AgBiMo2O8 (space group I-4); r2SCAN (remark: doubtful: it includes the strain energy of another functional's geometry); formation enthalpy: -1.82 eV atom⁻¹
Te11Se (space group C2); PBE+D3(BJ); density ρ: 6.512 g/cm3; mean nearest-neighbour distance: 2.848 Å; length of lattice vector a: 14.87 Å; b-axis lattice constant: 8.601 Å; c: 5.911 Å; cell angle beta (conventional cell): 90.13 °
MgZn2S3 (space group R3m), neutral S vacancy (next to 4 Zn), 24-atom cell, from the pure elements; PET-OMat-S+D3(BJ) (machine-learned potential); defect formation energy: 3.91 eV
Co4HfZrSi4(010) surface (space group C2/m), 7.4 Å film; r²SCAN+rVV10; electron work function: 4.63 eV
Y2GeSiO7 (space group Cm); PBEsol (remark: doubtful: it includes the strain energy of another functional's geometry); formation enthalpy: -2.96 eV atom⁻¹
ilmenite NiTiO3(0001) surface (space group R-3), 13.6 Å film; PBE (remark: not the ground state); largest atomic spin magnetic moment: 1.517 Bohr magnetons
Bi2O2Te(101) surface (space group I4/mmm), 7.6 Å film; PBEsol; EA: 3.20 eV
Ge3Si3N8 (space group R3), C on the N site (C_N) (next to 3 Si), 1 in 16; r2SCAN; net spin magnetic moment per cell: 1 Bohr magnetons; largest atomic spin magnetic moment: 0.384 Bohr magnetons
Si3GeC2 (space group Cc); PET-OMat-S (machine-learned potential); elastic-constant Debye temperature T_D: 760.7 K
wurtzite SiGe(10-10) surface (space group P6_3mc), 6.8 Å film, hydrogen-capped; r2SCAN; IP: 4.67 eV
IrRhAl4 (space group I4/mmm), Ni on the Rh site (Ni_Rh), 1 in 4; PBE+rVV10L; density of states within about 0.4 eV of the Fermi energy: 0.381 states/eV per atom
W5S4Se2Te4 (space group Cm); r²SCAN+rVV10 (remark: doubtful: it includes the strain energy of another functional's geometry); formation enthalpy: -0.51 eV atom⁻¹
PaS2 (space group Fm-3m); r2SCAN; largest atomic spin magnetic moment: 0.884 Bohr magnetons
corundum-type Ga2O3; HSE06@PBE; computed band gap: 4.41 eV [measured: band gap = 5.1 eV (α, corundum)]
Ge3Si2C (space group P3m1), Al on the Ge site (Al_Ge) (site 2 of 3), 8.33% Al; PBEsol; density of states within about 0.4 eV of the Fermi energy: 0.142 states/eV per atom
Sr6MgCdIr2O12 (space group R32); MACE-MPA-0 (machine-learned potential); shear modulus (VRH average): 49.13 GPa; VRH Young's modulus: 127.3 GPa; ω_max(Γ) of the simulation cell: 577.0 cm⁻¹; Sr3CdIrO6–Sr3MgIrO6 mixing energy (R-3c endmembers as reference): 3.298 meV/atom; Poisson's ratio from the Hill-averaged bulk and shear moduli: 0.296; aggregate compressional wave velocity V_P: 5.117 km s⁻¹